Simulation summary

Within r2SCAN+rVV10, As6 Cu3 K6 Li1 Si2 (R32) is found to have a density of 3.50 g/cm³, an energy above competing phases of 40 meV/atom and a cohesive energy of 3.11 eV/atom.
Within r2SCAN+rVV10, Ge1 Ru1 S1 (Pmn21) is found to have a shear modulus of 111 GPa and a Young's modulus of 271 GPa.